When the band of the C-H stretch of CH2 bonded to C and two Ru (the higher in wavenumber of 2 such; one mode per cell) at the reacting site after the step ZnEt2 → ZnEt* + Et* on Ru(0001) surface with a (2×2) overlayer of O in hcp hollows at 0.25 ML coverage (cell area 1.0 nm²) is calculated with r2SCAN+rVV10 (remark: the product may have lower forms), the average length of the bonds undergoing the stretching vibration is 1.096 Å and the Cartesian harmonic force constant k coupling the two atoms along their bond is 29.6 eV/Å².